| formula | symmetry | system | theory | result |
|---|---|---|---|---|
| YNiSi3 | Cmmm | (131) surface | RPBE | adsorption energy of H by RPBE -0.05 eV; adsorption energy of CH3 by RPBE 0.47 eV; adsorption energy of H less that of CH3 by RPBE -0.52 eV |
| KNaInAlF₆ | F4̄3m | - | r²SCAN+rVV10 | bulk modulus 57 GPa |